Calculated properties

We ran r2SCAN+rVV10 on Cs<sub>2</sub>TiSe<sub>3</sub> (C2/m) and found that its density is 4.03 g cm⁻³ and its cohesive energy is 3.92 eV per atom.
When La<sub>3</sub>RuSbSiO<sub>2</sub>Cl (P4/nmm) is calculated with r2SCAN+rVV10, the heat of formation is -2.44 eV per atom.
We ran r2SCAN+rVV10 on HfCl<sub>2</sub> (P6<sub>3</sub>/mmc) and found that its shear modulus G is 27 GPa and its Young's modulus E is 68 GPa.
When KAg<sub>23</sub>GdAl<sub>7</sub>F<sub>48</sub> (P1) is calculated with r2SCAN meta-GGA, the average volume per atom is 13.3 Å³/atom.
When Li<sub>29</sub>Zn<sub>2</sub>O(CN<sub>2</sub>)<sub>15</sub>(NH<sub>2</sub>) (P1) is calculated with r2SCAN meta-GGA, the heat of formation is -0.72 eV per atom.
We ran r2SCAN meta-GGA on Ti<sub>5</sub>NbC<sub>4</sub> (C2/m) (remark: the magnetic order is undecided) and found that its maximum local magnetic moment is 0.09 μ_B, its spontaneous magnetization is 0.06 T, its Fermi-level spin polarization magnitude is 23 % and its energy of the lowest non-ferromagnetic order relative to the ferromagnetic state is 1 meV per magnetic atom.
We ran r2SCAN meta-GGA on the ZrZn<sub>4</sub> (100) surface (Fm-3m) and found that its surface energy σ is 1.61 J/m^2.
We ran r2SCAN meta-GGA on V2WCo3GaGe2 (Imm2) and found that its bulk modulus B<sub>0</sub> is 199 GPa.
When ScGeTe<sub>3</sub> (P-31m) is calculated with r2SCAN meta-GGA, the heat of formation is -0.78 eV per atom.
We ran r2SCAN meta-GGA on jeppeite (K<sub>2</sub>Ti<sub>6</sub>O<sub>13</sub>) and found that its bulk modulus B<sub>0</sub> is 128 GPa.
We ran r2SCAN+U on HfW7O24 (P-1) (remark: the magnetic order is undecided) and found that its magnetic moment is 0.06 μB/atom.
When Nb<sub>3</sub>Al<sub>2</sub>C<sub>2</sub> (P6<sub>3</sub>/mmc) is calculated with r2SCAN meta-GGA, the density is 5.79 g cm⁻³, the energy above the convex hull of competing phases is 114 meV atom⁻¹, the cohesive energy is 6.46 eV per atom and the DOS at E<sub>F</sub> is 0.30 per eV per atom.
When MnNb2O6 (P21/c) is calculated with HSE06 hybrid DFT, the computed bandgap energy is 3.88 eV.
We ran r2SCAN+D4 on BiCu<sub>2</sub>AsS<sub>4</sub> (Pmn2<sub>1</sub>) and found that its density is 5.54 g cm⁻³ and its energy above the convex hull of competing phases is 68 meV atom⁻¹.
We ran HSE06, as a correction to r2SCAN+rVV10 on the VSbO<sub>2</sub>F<sub>6</sub> (010) surface (Amm2) and found that its ionisation energy calculated with HSE06 is 11.17 eV and its hybrid-functional (HSE06) electron affinity at the most stable facet is 6.38 eV.
When Gd<sub>3</sub>NiAlO<sub>7</sub> (P6<sub>3</sub>) is calculated with r2SCAN meta-GGA, the shear modulus G is 74 GPa and the Young's modulus E is 185 GPa.